Simulation summary

| crystal | system | theory | remark | energy barrier to polarisation reversal, ΔEb [meV per formula unit] |
|---|---|---|---|---|
| polar o-Hf0.75Zr0.25O2 with 6.25% of the cations replaced by Ti | stress-free, single Hf23Zr7Ti2O64 special quasirandom structure, collective polarization reversal through the Pbcm intermediate with oxygen crossing the cation planes | HSE06 on r2SCAN+rVV10 geometries | not checked against measurements | 173.8 |